When Ga_Sn (site 2 of 3) in ordered Sn0.375Si0.625 (Amm2) (1 out of 12) is calculated with GGA-PBEsol, the substitution energy is -0.42 eV. When B_Si (site 4 of 8) in ordered Ge0.0625Si0.9375 (Amm2) (1 out of 30) is calculated with PET-OMat-S (machine-learned potential), the substitution energy is 0.58 eV. When Sn_Sb (site 2 of 2) in a sheet of ordered Sb2S1.5Te1.5 (1 out of 8) is calculated with PBE+D3 (remark: doubtful: it includes the strain energy of another functional's geometry), the substitution energy is -0.15 eV. We ran r²SCAN on Mg_Ga (site 2 of 2) in AlGaInAs3 (Cm) (1 out of 6) and found that its substitution energy is 0.32 eV. We ran MACE-MPA-0 (machine-learned potential) on Al substituting for Sn in Cs4Au7Sn2 (R-3m) (1 in 4) and found that its substitution energy is 0.04 eV. When Sn_Al (11-fold site) in Al3Pt2 (P-3m1) (-0.8% biaxial strain in the (0001) plane, 1/27 doping) is calculated with vdW-DF-cx (remark: doubtful: it includes the strain energy of another functional's geometry), the substitution energy is 1.45 eV. When Zr_Ta in Ti3TaSi4 (Pmmm) (1 out of 4) is calculated with MACE-MPA-0 (machine-learned potential), the substitution energy is -0.58 eV. When Si_Al (next to 11 Al, 2 Cu and 2 Ir) in Al8Cu2PtIr (C222) (1 out of 24) is calculated with GGA-PBEsol (remark: doubtful: it includes the strain energy of another functional's geometry), the substitution energy is 0.21 eV. When Fe_Al in Ti3Al (trititanium aluminide) (P6_3/mmc) (1 out of 6) is calculated with LDA (remark: doubtful: it includes the strain energy of another functional's geometry), the substitution energy is 1.69 eV. We ran GGA-PBEsol on Te_Cl in monoclinic KO3Cl (1 out of 8) and found that its substitution energy is -0.88 eV. We ran GGA-PBEsol on Ge substituting for As in zinc-blende GaAs (F-43m) (1 in 16) (remark: doubtful) and found that its substitution energy is 1.05 eV. When Te substituting for P in ZnSnP2 (P-4m2) (1 in 16) is calculated with PBEsol+D3(BJ) (remark: doubtful: it includes the strain energy of another functional's geometry), the substitution energy is 0.87 eV. When Pb substituting for Sn (next to 4 Sn) in SiSn (P3m1) (1 in 12) is calculated with MACE-MPA-0 (machine-learned potential), the substitution energy is 0.56 eV. When Si_Al in AlB2P2As (Imm2) (1 out of 5) is calculated with PBE+D3(BJ) (remark: doubtful: it includes the strain energy of another functional's geometry), the substitution energy is 1.03 eV. We ran GGA-PBEsol on Cu_Pt in Ni2Pt2Fe3Mn (Pmmm) (1 out of 8) and found that its substitution energy is 0.85 eV. When N_C (site 2 of 2) in Si2CGe (P3m1) (1 out of 8) is calculated with LDA (remark: doubtful: it includes the strain energy of another functional's geometry), the substitution energy is -0.84 eV. We ran GGA-PBEsol on P_Si (site 3 of 3) in ordered Ge0.625Si0.375 (P3m1) (1 out of 12) (remark: doubtful: it includes the strain energy of another functional's geometry) and found that its substitution energy is 0.35 eV. When Mo substituting for V in Zr3VC4 (Pm-3m) (1 in 4) is calculated with GGA-PBEsol, the substitution energy is 0.15 eV. When Mn_Li (next to 1 Cd, 10 Li and 3 Zn) in ordered Li3Cd0.5Zn0.5 (R-3m) (1 out of 24) is calculated with GGA-PBEsol, the substitution energy is 1.02 eV. When Bi substituting for Si in Sn3Si3N8 (P-6) (1 in 6) is calculated with GGA-PBEsol, the substitution energy is 5.93 eV. When Sb_Se (site 2 of 3) in ordered GeS1.4Se0.6 (P3m1) (1 out of 12) is calculated with PBE+D3(BJ), the substitution energy is 0.17 eV. We ran GGA-PBE on As_Ge (next to 1 Ge and 3 Sn) in SnGeSi (P3m1) (1 out of 8) and found that its substitution energy is 0.14 eV. We ran GGA-PBEsol on Si_Ga in corundum-type gallia (1 out of 16) and found that its substitution energy is -0.26 eV. When Sb substituting for Te in zinc-blende CdTe (F-43m) (1 in 16) is calculated with PBE+rVV10L (remark: doubtful: it includes the strain energy of another functional's geometry), the substitution energy is 1.51 eV. When Ta_Ti in SnTiS2Se2 (P3m1) (1 out of 4) is calculated with GGA-PBE (remark: doubtful: it includes the strain energy of another functional's geometry), the substitution energy is 0.82 eV. We ran optB86b-vdW on W substituting for Hf (site 1 of 3) in Hf3P2 (Pnma) (1 in 24) (remark: doubtful: it includes the strain energy of another functional's geometry) and found that its substitution energy is 2.04 eV. When As_Si (next to 2 Mo, 5 Si and 3 W) in MoW2Si6 (C2/m) (1 out of 30) is calculated with SevenNet-l3i5 (machine-learned potential), the substitution energy is 1.26 eV. When Rb_Cs in AgCsF3 (I4/mcm) (1 out of 6) is calculated with GGA-PBEsol, the substitution energy is 0.09 eV. When In substituting for Al in AlGa3O6 (R3) (1 in 4) is calculated with PBE+D3 (remark: doubtful: it includes the strain energy of another functional's geometry), the substitution energy is 4.43 eV. We ran revPBE on Ni_Pt in half-Heusler PtTiGe (F-43m) (1 out of 8) (remark: doubtful: it includes the strain energy of another functional's geometry) and found that its substitution energy is 0.80 eV. We ran GGA-PBE on Zn_Si in L12 trinickel silicide (1 out of 8) and found that its substitution energy is 1.41 eV. When S_O (3-fold site) in polar orthorhombic zirconium oxide (1 out of 16) is calculated with GGA-PBE (remark: doubtful: it includes the strain energy of another functional's geometry), the substitution energy is 4.57 eV.